DFT results

| crystal | symmetry | functional | result |
|---|---|---|---|
| Al2Co2TiW | Imm2 | PBE | lattice parameter a 4.874 Å; lattice parameter b 4.957 Å; lattice parameter c 6.629 Å; volumetric mass density 8.368 g/cm³; ⟨d_NN⟩ 2.509 Å |
| Mo4S3Se5 | Cm | r²SCAN+D3(BJ) | lattice parameter a 11.26 Å; lattice parameter b 6.505 Å; lattice parameter c 7.452 Å; volumetric mass density 6.194 g/cm³; ⟨d_NN⟩ 2.452 Å; conventional unit cell angle β 120.7 degrees |